Calculated properties

## MoNi2Al (P4/mmm)
DFT (r2SCAN) results
resistivity at 300 K: 21.1 μΩ cm

## Y2HfC3 (I4/mmm, No. 139)
DFT (PBEsol) results
resistivity at 300 K: 16.3 μΩ cm

## Mo2Al2C (P63/mmc, No. 194)
DFT (PBEsol) results
resistivity at 300 K: 24.5 μΩ cm

## Ta2VMo3 (P4/mmm, No. 123)
DFT (r2SCAN) results
resistivity at 300 K: 6.2 μΩ cm